Simulation summary

| formula | system | method | shortest O–W distance between the molecule and the surface (O in the molecule, W in the surface) [Å] | z(Mo, precursor) − z(top heavy atom, undisturbed layer) [Å] | Bader charge of the adsorbate [e] |
|---|---|---|---|---|---|
| clean W(110) | bis(acetylacetonato)dioxomolybdenum adsorbed on a full inhibitor layer of acetylacetone (enol) (bound by Hacac → C5H7O2* + ½ H2; 2.7 per nm²), less one molecule per cell,, slab cell with a surface area of 1.48 nm² | r2SCAN+rVV10 | 2.03 | -0.8 | -2.07 |